r²SCAN+rVV10 with HSE06 band edges run on 1L-WSi2N4 in contact with Cr(110) (remark: this method failed a lab check: a barrier's change between two contacts, against spectra) finished: n-type Schottky barrier height = 0.448 eV, p-type Schottky barrier height = 2.25 eV